1. bare Cu(111) surface, surface Cu atom (bonded to 9 Cu, and to I of the adsorbate; level with the adsorbate-free surface's top heavy atom; one of 5 alike) beside intact adsorbed HfI4, coverage = 1.14/nm2: r2SCAN+rVV10 minimum bond distance r_min(Cu–Cu) 2.49 Å, largest bonded Cu–Cu distance 2.53 Å, Cu–I(ads) bond length 2.92 Å